{"compound": "HfCo2Al", "space_group": "Fm-3m, no. 225", "system": "Ta substituting for Hf (TaHf), site fraction 1/8", "method": "PBEsol", "density of states within about 0.4 eV of the Fermi energy [states/eV per atom]": 0.550, "near-E_F spin polarization [%]": 29.91, "total spin magnetic moment of the cell [μ_B]": 8.735, "maximum atom-resolved spin moment [μ_B]": 0.625}
{"compound": "In3Al5P6Sb2", "space_group": "Cm, no. 8", "system": "neutral Cu in an interstitial position (Cu_i), supercell of 48 atoms", "method": "HSEsol", "remark": "doubtful: a label or description may not fit the structure that was computed", "density of states within about 0.4 eV of the Fermi energy [states/eV per atom]": 0.050}